First-principles data

crystal  system  theory  remark  Cl–Si bond length in the adsorbate [angstrom]  Si–H bond length in the adsorbate [angstrom]
SiH2Cl2 adsorbed on Si-terminated TaSi2(10-12) precovered with 3.9 N(CH3)2 per nm²  1.53 nm² cell  rev-vdW-DF2  an adsorbed state may be short-lived; it may split as it lands  2.06  1.48
SiH2Cl2 adsorbed on Si-terminated PtSi(011) (axes b < a < c) precovered with 6.3 Cl per nm²  1.58 nm² cell  rev-vdW-DF2  the surface itself rearranges  2.06  1.48